SrCaOsH6 in F-43m, cubic by r²SCAN+SOC -> energy relative to the composition-weighted average of Sr2OsH6 and Ca2OsH6 in their Fm-3m forms 11.77 meV/atom